formula & symmetry & system & functional & remark & result \\
\hline
tetragonal polymorph of Hf$_{0.5}$Zr$_{0.5}$O$_2$ (P42/nmc) & - & lattice-matched to the polar phase's (011) plane under +1% biaxial strain, own minimum-energy orientation, cation disorder from a single Hf$_{16}$Zr$_{16}$O$_{64}$ SQS & DFT (LDA) & not checked against measurements & shortest lattice parameter of the pseudocubic cell 5.012 Å; pseudocubic lattice parameter b$_{pc}$, with a$_{pc}$ ≤ b$_{pc}$ ≤ c$_{pc}$ 5.012 Å; pseudocubic long-axis length 5.250 Å \\
freestanding HfO$_2$ membrane with (101) faces and 10 cation layers, derived from the polar oIII polymorph (Pca2_1) & - & bulk P ∥ c, clean slab & one-shot HSE06 on r2SCAN+rVV10 orbitals and geometries & not checked against measurements & bulk energy of the parent phase with respect to monoclinic P21/c bulk 71.9 meV per cation \\
a-Al$_2$O$_3$ functionalized with OH at 7.2 groups/nm² & - & C atom (in C6H19AlN3; bonded to 3 H and N; C-N 1.45 Å; one of 4 alike) of reacted Al(NMe2)3 (turned into C6H19AlN3 (with H from the slab, on Al and O)), adsorbed at a surface density of 0.90 × 10¹⁴ per cm² & HSE06 ΔSCF on r2SCAN+rVV10 geometries & not checked against measurements; one small patch, and a learned potential made the glass; the surface is metastable, as it has a lower form; other products may be lower & C 1s core-level shift (CLS) with respect to carbon bonded to 3 H and one N in the free tris(dimethylamido)aluminium molecule 0.19 eV \\
an isolated pair of neutral He and Au atoms & - & lowest electronic state found, spin-unrestricted & scalar-relativistic r2SCAN & - & spin-squared expectation value ⟨S²⟩ at 2.4 Å 0.75; spin-squared expectation value ⟨S²⟩ at 2.6 Å 0.75; spin-squared expectation value ⟨S²⟩ at 2.8 Å 0.75 \\
Be + Zn system (two neutral atoms in free space) & - & lowest state found, E(AB) − E(A) − E(B) & scalar-relativistic PBE0 & not checked against measurements & V(r = 2.4 Å) -0.001 eV \\
aq. HO$_2$⁻ oxidation of SiH$_2$(GeH$_3$)-GeH$_3$ (Si-Ge bond, cluster model for SiGe) & - & 1 M etchant, +3 explicit H2O, multi-step oxidation & PBE0-D3(BJ)/SMD//B3LYP-D4 & this method missed its lab check; ωB97M-V's barriers for Ge and SiGe are far above those from measured etch rates & Δ‡G at 25 °C (greatest increase from the reactants or any preceding local minimum) 47.5 kJ mol⁻¹; log10 k (Eyring, per bond, k in s⁻¹, 25 °C, 1 M etchant) 4.5 \\
perovskite polymorph of BaCeO$_3$ & - & stress-free Pnma structure, pseudocubic axes a ≤ b ≤ c, single domain, 0 K, constant strain & DFT (PBEsol) & - & static relative permittivity along the a axis 28.5; total (electronic + ionic) dielectric constant along b 27.5; static permittivity ε$_c$ 27.5 \\
amorphous 4:1:1 indium-gallium-zinc oxide & - & Ga atom (bonded to 4 O; to 5 O without the defect; 3.37 Å from the defect) at an O vacancy (charge +2; the missing O was bonded to 3 In and 1 Ga; nearest metals Ga at 1.6 Å, In at 2.1 Å, In at 2.5 Å, In at 2.8 Å and In at 3.3 Å) & LAK on r2SCAN geometries & such values missed their lab check; a learned potential made the glass & ⁷¹Ga quadrupolar coupling constant C_Q 23.8 MHz \\
N_O defect in a-In-Ga-Zn-O with a cation ratio of In:Ga:Zn = 2:1:3 & - & O site, d(O–Zn) = 1.98, 2.08 Å and d(O–In) = 2.17, 2.22 Å in the defect-free cell, E$_F$ = E$_{CBM}$, chemical potentials from ½N$_2$ and ½O$_2$ & DFT (r2SCAN) & a learned potential made the glass; not checked against measurements, and a related check on crystals missed; a single hole may be bound too weakly; one site in one model & E$_f$ (q = 0) 4.77 eV \\
beta-Ga2O3 & C2/m & Al on Ga's site, tetrahedral Ga site, neutral, 1e20 defects/cm³ & r2SCAN + T-matrix and Boltzmann transport & this method missed its lab check & mode-averaged phonon scattering rate at 1.5 THz due solely to defect-induced mass disorder 0.14 ns⁻¹; mode-averaged phonon scattering rate at 2 THz due solely to defect-induced mass disorder 0.51 ns⁻¹; mode-averaged phonon scattering rate at 3 THz due solely to defect-induced mass disorder 2.5 ns⁻¹; mode-averaged phonon scattering rate at 4 THz due solely to defect-induced mass disorder 12 ns⁻¹; mode-averaged phonon scattering rate at 6 THz due solely to defect-induced mass disorder 33 ns⁻¹ \\
individual W ad-atom on W(110) whose topmost layer has one in four atoms replaced by Ta & - & - & DFT (PBEsol) & the same calculation in r2SCAN+rVV10 missed its lab check on metal adatoms; the added element's arrangement is assumed & E$_{ads}$ (vs. isolated atom, negative = bound) -7.693 eV \\
interstitial Mn inside the layer in free-standing monolayer 2H-WS2 & - & - & hybrid DFT (HSE06) & the same atoms are lower as another defect; such values missed their lab check & (1+/0) defect level above the top of the valence band 1.40 eV; (1+/0) defect level below the bottom of the conduction band 0.97 eV; vacuum-referenced (+1/0) charge transition level -4.72 eV; (0/1-) defect level above the top of the valence band 1.60 eV; (0/1-) defect level below the bottom of the conduction band 0.77 eV; vacuum-referenced (0/-1) charge transition level -4.52 eV \\
gas-phase reaction [RhCl(PF3)2]2 → 2 RhCl(PF3)2 & - & - & ωB97M(2)//PBE0-D3(BJ) & not checked against measurements & ΔH$_{diss}$(298 K) 250.5 kJ mol⁻¹ \\
Al(CH3CH(CH2)CH3)2F adsorbed on Al/Co-terminated CoAl(110) & - & - & optB88-vdW//rev-vdW-DF2 & the same calculation in rev-vdW-DF2 missed its lab check; some starts fell apart, so it may be short-lived & ΔE$_{ads}$ (negative for stable adsorption) -2.10 eV; formation energy taking Al(s), CH$_4$(g), HF(g) and H$_2$(g) as the reference states 1.44 eV \\
non-crystalline Ga-Zn oxide of metal composition Ga:Zn = 1:2 & - & Zn atom (neighbours O at 1.87, 1.96, 2.02 and 2.05 Å; nearest metal Zn at 2.76 Å; 4.53 Å from the defect) at an O vacancy (charge +1; the missing O was bonded to 1 Ga and 3 Zn; nearest metals Zn at 1.6 Å, Zn at 1.9 Å, Zn at 2.2 Å, Ga at 3.2 Å and Zn at 3.2 Å) & DFT (r2SCAN) & not checked against measurements; a learned potential made the glass; the isotropic part lacks core polarization; this form is never the stable one in HSE06 & zinc-67 isotropic hyperfine constant 21.5 MHz; ⁶⁷Zn hyperfine tensor eigenvalue closest to zero 20.7 MHz; intermediate-magnitude principal value of the ⁶⁷Zn hyperfine tensor 21.0 MHz; largest-magnitude principal value of the ⁶⁷Zn hyperfine tensor 22.9 MHz \\
gas-phase dissociation TiCl3(OPh)⁻ → TiCl2(OPh) + Cl⁻ & - & - & ωB97M-V//ωB97X-D3(BJ) & not checked against measurements & dissociation energy at 0 K 2.90 eV \\